First-principles data

P21/c Hf0.5Zr0.5O2 with 3.12% of the cations replaced by Ba, charge-balanced by O vacancies at 1.56% site concentration, in-plane lattice fixed to the polar phase's (111) plane at +3% biaxial strain, most stable orientation of this phase, one Zr16Hf15BaO63 special quasirandom structure / r2SCAN+rVV10 / mean Bader charge of Ba 1.53 e / mean Bader charge of Hf 2.72 e / mean Bader charge of Zr 2.67 e / mean Bader charge of O -1.35 e
P21/c HfO2 with 6.25% of the cations replaced by Ba, charge-balanced by O vacancies at 3.12% site concentration, in-plane lattice fixed to the polar phase's (001) plane at +2% biaxial strain, most stable orientation of this phase, one Hf30Ba2O62 special quasirandom structure / r2SCAN+rVV10 (remark: the monoclinic phase is strongly distorted) / mean Bader charge of Ba 1.54 e / mean Bader charge of Hf 2.71 e / mean Bader charge of O -1.36 e
antipolar Pbca-ZrO2 with 3.12% of the host cations replaced by barium and 1.56% of the oxygen sites left vacant to compensate, in-plane lattice fixed to the polar phase's (111) plane at -1% biaxial strain, most stable orientation of this phase, one Zr31BaO63 special quasirandom structure / r2SCAN+rVV10 / mean Bader charge of Ba 1.53 e / mean Bader charge of Zr 2.68 e / mean Bader charge of O -1.34 e
P21/c HfO2 with 9.38% of the cations replaced by Ba, charge-balanced by O vacancies at 4.69% site concentration, fully relaxed, single Hf29Ba3O61 SQS / r2SCAN+rVV10 / mean Bader charge of Ba 1.54 e / mean Bader charge of Hf 2.71 e / mean Bader charge of O -1.36 e